First-principles data

Within DFT (LDA), Bi replacing Se (site 3 of 5) in SSe5Ti2Zr [P3m1] (doped with 5% bismuth) is found to have a density of states within about 0.4 eV of the Fermi level of 0.360 states/eV per atom.
A neutral Sn-on-Te antisite defect in CdSeSnTe [R3m] (28-atom supercell) was studied in r²SCAN+SOC, where its density of states within about 0.4 eV of the Fermi level equals 0.201 states/eV per atom.
Within WC, AgAl12Au3 [Im-3m] is found to have a density of states within about 0.4 eV of the Fermi level of 0.409 states/eV per atom.
Within DFT-PBE, a neutral Cu vacancy defect in CuGaS2 [P3m1] (-4.5% biaxial strain in the (0001) plane, 36-atom supercell) (remark: doubtful: the average over energy may be far from the value at the Fermi level itself, and can even change the other way) is found to have a density of states within about 0.4 eV of the Fermi level of 0.143 states/eV per atom.